Q: What does r2SCAN molecular dynamics give for the recoil ejection of Si(NH2) from the surface of Si(100)-(2×1), with one NH2 and one H on each dimer, and every NH2 on the same side of the row (kick along the outward normal to the group Si(NH2) as a whole, which has 3 Si-Si bonds to the surface and whose Si lies 2.25 Å below the highest atom, 1.18 nm² cell at 0 K, one trajectory after a recoil of 8.5 eV)?
A: The spin magnetic moment within the atom-centered spheres of the Si(NH₂) at 8.71 fs into the trajectory is 0.00 μ_B, the spin magnetic moment within the atom-centered spheres of the Si(NH₂) at 17.71 fs into the trajectory is 0.00 μ_B, the spin magnetic moment within the atom-centered spheres of the Si(NH₂) at 29.71 fs into the trajectory is 0.18 μ_B, the spin magnetic moment within the atom-centered spheres of the Si(NH₂) at 44.71 fs into the trajectory is 0.00 μ_B, the spin magnetic moment within the atom-centered spheres of the Si(NH₂) at 62.31 fs into the trajectory is 0.00 μ_B and the spin magnetic moment within the atom-centered spheres of the Si(NH₂) at 82.21 fs into the trajectory is 0.00 μ_B.

Task: estimate the r2SCAN molecular dynamics result for the recoil ejection of Si(NH2) from the surface of (101̄0) face of β-Si₃N₄ with 4.5 × 10¹⁴ NH₂/cm² and 4.5 × 10¹⁴ NH/cm² (kick along the outward normal to the group Si(NH2) as a whole, which has 3 Si-N bonds to the surface and whose Si lies 2.23 Å below the highest atom, 1.32 nm² cell at 0 K, one trajectory after a recoil of 18.95 eV).
Answer: spin magnetic moment within the atom-centered spheres of the Si(NH₂) at 5.92 fs into the trajectory 0.00 μ_B, spin magnetic moment within the atom-centered spheres of the Si(NH₂) at 11.97 fs into the trajectory 0.00 μ_B, spin magnetic moment within the atom-centered spheres of the Si(NH₂) at 19.59 fs into the trajectory 0.00 μ_B, spin magnetic moment within the atom-centered spheres of the Si(NH₂) at 29.4 fs into the trajectory 0.00 μ_B, spin magnetic moment within the atom-centered spheres of the Si(NH₂) at 40.43 fs into the trajectory 0.00 μ_B and spin magnetic moment within the atom-centered spheres of the Si(NH₂) at 52.43 fs into the trajectory 0.00 μ_B